Simulation summary

| compound | symmetry | theory | remark | result |
|---|---|---|---|---|
| Ca2AgAl7 | P4mm | r2SCAN meta-GGA | metallic, and in good metals electrons carry most of the heat | carrier thermal conductivity at 300 K according to the Wiedemann–Franz law 51 W/(m·K); Pugh's ratio B/G 1.53; longitudinal sound velocity 6.40 km s⁻¹; shear sound velocity 3.79 km s⁻¹; mean sound speed 4.20 km s⁻¹; T<sub>D</sub> 456 K; κ<sub>ph</sub>,min 1.0 W/(m·K) |
| YNi<sub>2</sub>Zn<sub>4</sub> | #136 | r2SCAN meta-GGA | - | shear elastic modulus 38.5 GPa; elastic modulus 104 GPa; ν 0.35; mass per unit volume 7.43 g/cc; bulk modulus B 113 GPa; elastic anisotropy (universal index) 0.49 |
| MgICl | #11 | r2SCAN+rVV10 | - | in-plane electron mass 0.34 mₑ; electron density-of-states effective mass 0.38 mₑ; 300 K effective density of conduction-band states N<sub>C</sub> 5.8e+18 cm⁻³; energy difference between the first and second conduction bands 0.32 eV; hole mass 0.74 mₑ; intralayer hole effective mass 0.54 mₑ |
| Na<sub>2</sub>Li<sub>3</sub>FeO<sub>4</sub> | #58 | r2SCAN+U | - | dE_g/dP -11.2 meV/GPa; computed volume deformation potential of the band gap a<sub>V</sub> 0.83 eV; computed change in the smallest direct energy gap per unit volumetric strain 0.83 eV; normalized volume derivative of the magnetic moment, (V/M)(dM/dV) 0.02; bulk modulus B 74.5 GPa |
| La<sub>4</sub>Te<sub>7</sub> | #111 | r2SCAN+rVV10 | - | Fermi-level DOS including spin-orbit effects 0.15 per eV per atom |
| Sr<sub>3</sub>Mg<sub>5</sub>Zn<sub>6</sub> | #71 | r2SCAN meta-GGA | - | cell volume per atom 23.7 Å^3/atom |
| SrAg<sub>2</sub>GaF<sub>8</sub> | #10 | r2SCAN meta-GGA | - | zz component of the Ga electric-field-gradient tensor in its principal axis system 3.47 ×10²¹ V/m²; EFG asymmetry (Ga) 0.41; magnitude of the Ga quadrupole coupling constant 14.4 MHz; highest-frequency Ga NQR line 7.38 MHz |
| Fr<sub>2</sub>TlScBr<sub>6</sub> | #225 | HSE06 hybrid DFT | - | computed band gap 3.96 eV |